First-principles data

HSE06 run on TaVN2 in Pmm2 finished: calculated band gap E_g = 0.0 eV